Calculated properties

According to DFT-r2SCAN, Ba2Mg4GaGe3 (space group P-4m2) has a d_NN(Mg–Ge) of 2.71 Å, a d_NN(Mg–Ga) of 2.77 Å and a d_NN(Ba–Ge) of 3.56 Å.
At the DFT-r2SCAN level, TiTa5Nb4 (space group C2/m) shows a d_NN(Ta–Nb) of 2.82 Å, a first-neighbor distance r(Nb–Nb) of 2.83 Å, a first-neighbor distance r(Ta–Ta) of 2.84 Å and a d_NN(Ti–Ta) of 2.86 Å.
According to r2SCAN+rVV10, C13H13N3O2 (space group P21) has a d_NN(H–N) of 1.01 Å, a d_NN(C–H) of 1.08 Å, a d_NN(O–N) of 1.23 Å, a d_NN(C–N) of 1.32 Å and a first-neighbor distance r(C–C) of 1.37 Å.
According to r2SCAN+U, Ca2Fe2O5 (space group Fmmm) has a d_NN(Fe–O) of 1.84 Å and a d_NN(Ca–O) of 2.28 Å.
According to DFT-r2SCAN, Tb11Ni4In9 (space group Cmmm) has a d_NN(Tb–Ni) of 2.74 Å, a d_NN(Ni–In) of 2.94 Å and a d_NN(Tb–In) of 3.14 Å.
At the DFT-r2SCAN level, V6Ni16Si7 G-phase shows a d_NN(Ni–Si) of 2.23 Å and a d_NN(V–Ni) of 2.63 Å.
At the DFT-r2SCAN level, SbAs2P (space group P4mm) shows a d_NN(As–P) of 2.34 Å and a d_NN(Sb–As) of 2.65 Å.
At the DFT-r2SCAN level, Mo2Rh5Pt2 (space group C2/m) shows a d_NN(Mo–Rh) of 2.62 Å, a d_NN(Mo–Pt) of 2.65 Å and a first-neighbor distance r(Rh–Rh) of 2.67 Å.
At the DFT-r2SCAN level, SrCa6Mg (space group Amm2) shows a d_NN(Ca–Mg) of 3.80 Å, a first-neighbor distance r(Ca–Ca) of 3.82 Å and a d_NN(Sr–Ca) of 3.83 Å.
At the r2SCAN+U level, KWF5 (space group C2/c) shows a d_NN(W–F) of 1.93 Å and a d_NN(K–F) of 2.59 Å.
At the DFT-r2SCAN level, Ca3Zn6Ge5 (space group Pmmn) shows a d_NN(Zn–Ge) of 2.48 Å, a first-neighbor distance r(Zn–Zn) of 2.62 Å and a d_NN(Ca–Ge) of 3.07 Å.
According to DFT-r2SCAN, Bi2MgHfO6 (space group P21/c) has a d_NN(Hf–O) of 2.09 Å, a d_NN(Mg–O) of 2.11 Å and a d_NN(Bi–O) of 2.24 Å.
At the DFT-r2SCAN level, PbRh2(SeO3)4 (space group P1) shows a d_NN(Se–O) of 1.69 Å, a d_NN(Rh–O) of 2.01 Å and a d_NN(Pb–O) of 2.48 Å.
At the DFT-r2SCAN level, Ag2Ru2O7 (space group Fd-3m) shows a d_NN(Ru–O) of 1.91 Å and a d_NN(Ag–O) of 2.18 Å.
According to DFT-r2SCAN, Ti3Zn7 (space group C2/m) has a first-neighbor distance r(Zn–Zn) of 2.60 Å and a d_NN(Ti–Zn) of 2.65 Å.
According to DFT-r2SCAN, Ca2Pd3Bi (space group R-3m) has a d_NN(Pd–Bi) of 2.79 Å and a d_NN(Ca–Pd) of 3.29 Å.